Calculated properties

r²SCAN gives C15 Ni2Gd a calculated band-gap energy of 0.00 eV.

r²SCAN+rVV10 predicts that In2Ba3O6 in No. 139 has a shear modulus of 43 GPa and an E of 114 GPa.

r²SCAN gives the (210) surface of Mn2Ga3 in P4/m a surface energy of 1.13 J m-2.

r²SCAN gives BaSi2O5 in Pnma a hole polaron hopping barrier of 0.31 eV.

BEEF-vdW, on RPBE's structures gives the FeHf5Sb2(100) surface in No. 140 an E_ads(O) from BEEF-vdW of -3.15 eV.

r²SCAN predicts that the point defect O_i in rock-salt InAs has a binding energy for single-O insertion of 1.80 eV, an effective volume of one added oxygen atom of 13.1 Å³ and a change in total magnetization of the cell upon insertion of one O atom of 0.00 μ_B.

r²SCAN predicts that Au3K2 in No. 71 has a net magnetic moment μ of 0.00 Bohr magnetons per atom.

r²SCAN gives MnFe6Al5 in Cmmm a bulk modulus B of 99 GPa.

r²SCAN+rVV10 predicts that AlCoLi2O4 in No. 12 has a calculated band-gap energy of 2.15 eV.

HSE06, as a correction to r²SCAN+rVV10 predicts that the NiSi3P4(102) surface in No. 121 has an ionization energy (HSE06) of 5.53 eV and a HSE06 electron affinity of the most stable surface of 4.63 eV.

HSE gives Cr2CoSe4 in No. 12 a calculated band-gap energy of 1.27 eV.

r²SCAN predicts that Ni6MnAs in No. 225 has a net magnetic moment μ of 0.86 Bohr magnetons per atom.